Calculated properties

According to ωB97X-D3(BJ), gaseous P(O)H2⁺ (singlet, cation of: dihydridooxophosphorus) has a zero-point energy of 0.562 eV.
At the r²SCAN-D4//ωB97X-D3(BJ) level, the Br⁻ + Bi channel in DEA to gaseous BiBr (remark: not checked against measurements) shows a thermochemical threshold energy at 0 K of -0.58 eV.
According to HSE06 (relaxed in HSE06), O at an interstitial site in amorphous In-Zn oxide (In:Zn = 1:5 at. ratio) (at a site where it rests at charge 0 as a peroxide ion, with O bonded to In at 2.16 Å, In at 2.21 Å, and O bonded to Zn at 1.97 Å, Zn at 2.00 Å) (remark: a learned potential made the glass; not checked against measurements, and a related check on crystals missed; one site in one model; a lower form of another sort isn't counted) has a transition level below conduction band (0/-1) of 0.46 eV, a transition level below conduction band (-1/-2) of 1.13 eV, a transition level above valence band (0/-1) of 1.55 eV and a transition level above valence band (-1/-2) of 0.89 eV.
At the DD-PBE0 on r²SCAN+rVV10 geometries level, rutile-phase TiO2 ((111) film clamped to the lattice of RuO2, space group C2/m) (remark: not checked against measurements) shows a calculated band gap of 3.1 eV.